reaction NbFCl(g) + e⁻ → NbF⁺(g) + Cl(g) + 2e⁻ by ωB97M-V//ωB97X-D3(BJ) (remark: not checked against measurements) => 0 K thermochemical threshold energy 12.30 eV
O adatom on freestanding monolayer buckled arsenene by r2SCAN+rVV10 (remark: depends on the cell's size; not checked against measurements) => neutral defect formation energy referenced to O2 gas -1.19 eV
SiCl4* → SiCl3* + Cl* on the Si-terminated C54-TiSi2(111) surface by rev-vdW-DF2 => stretched Si-Cl bond length in the TS geometry (bond breaking) 2.25 Å, modulus of the imaginary harmonic frequency of the transition structure on a rigid slab 72 cm-1, net atomic Bader charges summed over the adsorbate in the transition state -0.39 e, zero-point energy correction to the forward activation energy -0.03 eV
beta-Si3N4 (0001) surface, 6.0 NH2/nm² + 6.0 NH/nm², reaction N-MoF5* + NH3 → N-MoF4(NH2)* + HF (co-reactant's ligand exchange; following N-H* + MoF6 → N-MoF5* + HF; the grafted Mo is bonded to one N of the surface; one surface proton has also moved), 1.50 nm² supercell by rev-vdW-DF2//r2SCAN+rVV10 (remark: r2SCAN+rVV10 missed its lab check on barriers; the saddle may be that of another motion) => activation barrier relative to the adsorbed state 0.66 eV, ETS − E(separated reactants) 0.23 eV, reverse barrier from the adsorbed products 0.16 eV, maximum uphill energy along the full pathway through desorption, from any state to any later one 1.03 eV
amorphous SiO2 with 4.1 OH per nm², reaction O-H* + MoO2Br2 → O-MoO2Br* + HBr at a full inhibitor layer of acetic acid (bound by AcOH + OH* → C2H3O2* + H2O; 3.4 per nm²), less one molecule per cell,, 1.45 nm² cell, gas at 10 Pa by transition-state theory on optB88-vdW//r2SCAN+rVV10 (remark: not checked against measurements; one patch of a glass that a learned potential made; the slab has a lower form; with estimated vibrations) => log10 of the site-normalized net reaction rate in s⁻¹ at 250 °C, with competing channels neglected -0.1, log10 of the site-normalized net reaction rate in s⁻¹ at 400 °C, with competing channels neglected -0.3, log10 of the site-normalized net reaction rate in s⁻¹ at 550 °C, with competing channels neglected -0.3
an extra Cu atom in amorphous TiO2, charge +2, mean over cells by HSE06 on r2SCAN geometries (remark: not checked against measurements; a learned potential made the glass; a lower path may be missing) => barrier for 10 Å migration out of its deepest site 1.91 eV
pair of neutral Na and Ti atoms in vacuum, different orbitals for different spins, lowest state found by scalar-relativistic CCSD(T) (remark: unlike r2SCAN's) => difference between the numbers of majority- and minority-spin electrons at 1 Å 1
bare Mo(110) vs. a-SiO2 (4.1 OH/nm²), initial uptake of MoCl5 after the inhibitor 1-hexyne (100 Pa; a full layer wherever it stays), precursor gas at 10 Pa by transition-state theory on rev-vdW-DF2//r2SCAN+rVV10 (no better than guessing on published processes) (remark: this method missed its lab check on sticking probabilities; first steps on ideal surfaces, not a film's selectivity; one patch of a glass that a learned potential made; the slab has a lower form; this approach missed its lab check on selectivity; uptake on Mo(110) may be too low; uptake on SiO2 may be too low) => log10[uptake rate on Mo(110) / uptake rate on SiO2] at 250 °C -31.5, log10[uptake rate on Mo(110) / uptake rate on SiO2] at 400 °C -24.6, log10[uptake rate on Mo(110) / uptake rate on SiO2] at 550 °C -20.2
a free-standing (111) film of 3 cation layers cut from cubic P-43m ZrO2, bare, held to its symmetry by one-shot HSE06 on r2SCAN+rVV10 orbitals and geometries (remark: not checked against measurements; keeps its phase only while its symmetry is held) => surface energy σ (mean of both faces) 1.09 J/m², energy measured from that of the bulk P21/c monoclinic structure 636.4 meV per cation
As in place of one Ti atom 2.2 Å below the TiN(100) surface by BEEF-vdW on rescaled rev-vdW-DF2 geometries (remark: the same calculation in rev-vdW-DF2 missed its lab check on pure metals) => substitution energy of As for Ti (As referenced to gas-phase AsH3 minus 3/2 H2, Ti to solid Ti) 5.96 eV, solute segregation energy (zero at the corresponding site 4.2 Å deep, negative where this site is more stable) 0.04 eV
InGaZnO4 (amorphous, low density, 5.53 g/cm³), O atom (bonded to 1 In, 1 Ga and 1 Zn; to 1 In, 1 Ga and 2 Zn without the defect; 2.24 Å from the defect) at interstitial H (charge +1; as a hydroxyl; nearest metals Zn at 2.4 Å, In at 2.6 Å, In at 2.7 Å, Ga at 2.9 Å and In at 3.4 Å) by LAK on r2SCAN geometries (remark: such values missed their lab check; a learned potential made the glass; includes a lasting rearrangement of the glass) => ¹⁷O QCC (C_Q) -4.21 MHz
the gas-phase dissociation SeH(tBu)⁻ (in loosely held pieces) → SeH⁻ + tBu by ωB97M-V//ωB97X-D3(BJ) (remark: not checked against measurements; the ion is at best metastable) => ΔE of dissociation at 0 K 0.25 eV
interstitial O in amorphous In-Zn oxide (In:Zn = 1:3), at a site where it rests at charge 0 as a peroxide ion, with O bonded to Zn at 1.98 Å, In at 2.18 Å, and O bonded to Zn at 1.94 Å, Zn at 2.08 Å, In at 2.27 Å by DFT (r2SCAN) (remark: a learned potential made the glass; not checked against measurements, and a related check on crystals missed; one site in one model; includes a lasting rearrangement of the glass) => E(0/-2) - E_VBM 0.45 eV
wurtzite AlN with Sc on 33.3% of the cation sites, (0001) film at 0% biaxial strain, one quasi-random Al32Sc16N48 cell, uniform polarization reversal through the layered hexagonal structure by r2SCAN+rVV10 (remark: this method missed its lab check; real films switch at far lower fields) => intrinsic Ec from the steepest slope of the path (forward) 22.5 MV/cm, homogeneous-switching coercive field from the path's steepest slope, backward 22.4 MV/cm
amorphous multicomponent oxide with In, Ga and Zn cations in a mole ratio of 3:1:2, In atom (bonded to 5 O at 2.04 to 2.45 Å), pristine, quenched model 6 by DFT (r2SCAN) (remark: such values missed their lab check, which had only other elements; a learned potential made the glass) => ¹¹⁵In quadrupolar coupling constant C_Q -283 MHz, asymmetry parameter of the nuclear quadrupole interaction 0.84
the reaction NiCl* + H* → Ni* + HCl* on Ni-terminated δ-Ni2Si(100) (axes b < a < c) by rev-vdW-DF2 (remark: this method puts whole depositions too far uphill) => reaction energy with each species adsorbed separately 1.19 eV